DFT results

ErSiO (R-3m) / HSE06 hybrid DFT / mean atomic volume: 16.7 Å³/atom
BaCuTeF (P4/nmm) / r²SCAN+rVV10 / mean atomic volume: 22.5 Å³/atom